Computed values

Task: estimate the r²SCAN result for the ZrSiPo (001) surface (P4/nmm).
Answer: surface formation energy 0.06 J/m^2

Task: estimate the r2SCAN+rVV10 result for GeAs2Te4 (R-3m).
Answer: heat of formation 0.00 eV/atom

Task: estimate the HSE result for Ba3Ga3NbSi2O14 (P321).
Answer: theoretical bandgap 5.25 eV

Q: What does r2SCAN+rVV10 give for NbOBr3 (P-421m)?
A: The D_calc is 4.45 g/cm³, the decomposition energy (negative if stable) is -14 meV atom⁻¹ and the E_coh is 4.38 eV/atom.

Q: What does r2SCANh give for Sc2InS4 (C2/m)?
A: The theoretical minimum direct band gap is 2.73 eV, the theoretical band gap with SOC is 2.61 eV and the D_calc is 3.49 g/cm³.

Q: What does r2SCAN+rVV10, without spin-orbit coupling, averaged at 300 K, over all directions give for Sr2CuTeO6 (I4/m)?
A: The direction-averaged hole mass is 1.64 m0.

Q: What does r2SCAN+rVV10 give for the K2Te3 (411) surface (Pnma)?
A: The surface formation energy is 0.31 J/m^2.

Q: What does r2SCAN+rVV10 give for Y2Co2Al (Immm)?
A: The volume is 18.7 A^3/atom.